Simulation summary

α-cristobalite SiO2(101) with 4.9 OCH3 per nm², etch step (*O)3Si(OCH3) + HF(g) + NH3(g) → (*O)3SiF + CH3OH(g) + NH3(g) (HF replacing OCH3, with NH3 as the proton's relay), 1.63 nm² cell by RPBE//r2SCAN+rVV10 (remark: not checked against measurements) -> pre-reaction coadsorption energy of the two molecules (negative values indicate binding) -0.40 eV, net energy change from isolated reactants to isolated products -0.55 eV, energy of reaction from infinitely separated reactants to surface-bound products prior to desorption -0.70 eV, total desorption energy of the two gaseous products 0.15 eV